Within r2SCAN+rVV10, triclinic C₁₄H₂₁NO₂S (space group P1) is found to have an average Bader charge of C of 0.00 e, an average Bader charge of H of 0.05 e, an average Bader charge of O of -1.39 e, an average Bader charge of N of -1.43 e and an average Bader charge of S of 3.20 e. Within r2SCAN+rVV10, trigonal Cs₃Hg₂SnBr₉ (space group P3̄m1) is found to have a V/N of 35.2 Å^3/atom. G-phase Mn₆Ni₁₆Si₇ was studied in r²SCAN, where its DOS at the Fermi level equals 0.56 per eV per atom. Within r2SCAN+U, rhombohedral NaBi₂MnO₆ (space group R3) is found to have a hole effective density of states (Nv) at room temperature of 5.4e+20 cm^-3, a splitting between the top valence band and the next same-spin band of 0.32 eV and a ΔE to VB top of opposite spin of 0.10 eV. Mn3O2(BO3) (space group Pbam) was studied in r2SCAN+U, where its average volume of manganese atoms by Bader partitioning equals 9.1 Å^3, its average volume of boron atoms by Bader partitioning equals 1.6 Å^3 and its average volume of oxygen atoms by Bader partitioning equals 12.8 Å^3. Sr3Ce2PuN6 (space group C2/m) was studied in r²SCAN, where its average electron effective mass equals 8.50 m0. Within r²SCAN, monoclinic Y₂ScHfAs₄ (space group P2/m) is found to have an arsenic 4p occupation number per atom of 4.0 and a normalized first moment of the occupied As 4p projected density of states about EF of -3.30 eV. orthorhombic RhBr₂Cl (space group Fddd) was studied in HSE06, where its computed bandgap equals 2.88 eV. trigonal HgPdTeO₆ (space group P3̄1c) was studied in r²SCAN, where its tellurium 5p occupation number per atom equals 1.2, its centre of gravity of the occupied Te 5p states with respect to the top of the valence band equals -5.61 eV, its oxygen 2p occupation number per atom equals 4.9 and its centre of gravity of the occupied O 2p states with respect to the top of the valence band equals -3.03 eV. Within r²SCAN, Mg(BH4)2 (space group P42nm) is found to have a dNN(B–H) of 1.20 angstrom and a dNN(Mg–H) of 2.04 angstrom. Within r²SCAN, orthorhombic RhSbO₄ (space group Pnc2) is found to have an average volume of rhodium atoms by Bader partitioning of 11.8 Å^3, an average volume of antimony atoms by Bader partitioning of 9.1 Å^3 and an average volume of oxygen atoms by Bader partitioning of 11.3 Å^3. monoclinic Zr₂Mn₂Si₂C (space group C2/m) was studied in r²SCAN, where its average Bader charge of Zr equals 1.68 e, its average Bader charge of Mn equals 0.20 e, its average Bader charge of Si equals -1.02 e and its average Bader charge of C equals -1.70 e.